crystal & symmetry & method & ΔH$_f$ [eV per atom] \\
\hline
V$_2$Mo$_3$Cr$_4$ & P-3m1, no. 164 & r2SCAN+rVV10 & 0.07 \\